DFT results

## Sc2ZnGeO6 (R3), +3.6% shear strain between [11-20] and [1-100]
r²SCAN results
energy relative to the unstrained structure: 3.359 meV atom⁻¹
shear stress: 2.771 GPa

## chalcostibite CuSbS2, ε_[100] = +1.5%, uniaxial
GGA-PBEsol results
energy relative to the unstrained structure: 1.347 meV atom⁻¹
axial stress under uniaxial loading (tensile positive): 1.437 GPa

## rock-salt PbSe, [110]–[001] shear strain: +4.5%
MACE-MPA-0 (machine-learned potential) results
energy relative to the unstrained structure: 2.735 meV atom⁻¹
shear stress: 0.644 GPa

## CdHgZn2Se4 (cadmium mercury zinc selenide) (Cm), ε_[100] = -1%, uniaxial
GGA-PBEsol results
energy relative to the unstrained structure: 0.439 meV atom⁻¹
axial stress under uniaxial loading (tensile positive): -0.552 GPa

## Ag2CO3 (P21/m), +0.75% shear strain between [001] and [010]
PET-OMat-S+D3(BJ) (machine-learned potential) results
energy relative to the unstrained structure: 0.056 meV atom⁻¹
shear stress: 0.199 GPa

## V2MoO8 (vanadium molybdenum oxide) (Cmm2), ε_[010] = -0.75%, uniaxial
r²SCAN results
energy relative to the unstrained structure: 0.513 meV atom⁻¹
axial stress under uniaxial loading (tensile positive): -1.653 GPa

## monoclinic WO3 (P2_1/c), ε_[100] = -3%, uniaxial
r²SCAN+rVV10 results
energy relative to the unstrained structure: 2.789 meV atom⁻¹
axial stress under uniaxial loading (tensile positive): -5.862 GPa

## Al5P4As (I-4m2), ε_[100] = -1.2%, uniaxial
r²SCAN results
energy relative to the unstrained structure: 1.292 meV atom⁻¹
axial stress under uniaxial loading (tensile positive): -1.648 GPa

## AgIn2PSe2 (I-4m2), +1% biaxial strain in the (001) plane
r²SCAN results
energy relative to the unstrained structure: 0.983 meV atom⁻¹
average in-plane stress (tensile positive): 0.572 GPa

## zinc-blende InP (F-43m), +1% biaxial strain in the (110) plane
GFN1-xTB (tight binding) results
energy relative to the unstrained structure: 1.833 meV atom⁻¹
average in-plane stress (tensile positive): 1.110 GPa

## Hg2Zn4TeSSe4 (C2), +2.4% shear strain between [100] and [010]
r²SCAN results
energy relative to the unstrained structure: 1.404 meV atom⁻¹
shear stress: 0.745 GPa

## Mg2CdZnSe4 (magnesium cadmium zinc selenide) (Cm), under biaxial strain of +0.8% in the (001) plane
r²SCAN results
energy relative to the unstrained structure: 0.732 meV atom⁻¹
average in-plane stress (tensile positive): 0.559 GPa